DFT results

1. AgNbO3 [Pm-3m]: r²SCANh net magnetic moment μ 0.00 μB/atom
2. Cs2LiFeO4 [I-4m2]: r2SCAN net magnetic moment μ 0.00 μB/atom
3. Mn5Ni8Ge3 [Pm-3m]: r²SCAN+rVV10 (remark: the magnetic order is undecided) net magnetic moment μ 1.44 μB/atom
4. Fe4SiO5(PO4)F [C2]: r²SCAN+U net magnetic moment μ 0.00 μB/atom
5. CuPdO2 [Pmna]: r2SCAN net magnetic moment μ 0.00 μB/atom
6. CuAuBr4 [P-1]: r²SCAN+rVV10 net magnetic moment μ 0.00 μB/atom
7. VNCl [Pmmn]: r²SCAN+rVV10 (remark: the magnetic order is undecided) net magnetic moment μ 0.32 μB/atom
8. BaWO4 [P6222]: r2SCAN net magnetic moment μ 0.00 μB/atom
9. NpPtSn [F-43m]: r²SCAN+rVV10 net magnetic moment μ 0.00 μB/atom
10. TlLaMnO4 [P4/nmm]: r2SCAN (remark: the magnetic order is undecided) net magnetic moment μ 0.43 μB/atom
11. NaScP2Se6 [P-31c]: r2SCAN net magnetic moment μ 0.00 μB/atom
12. KAuS2 [Pbam]: r2SCAN net magnetic moment μ 0.00 μB/atom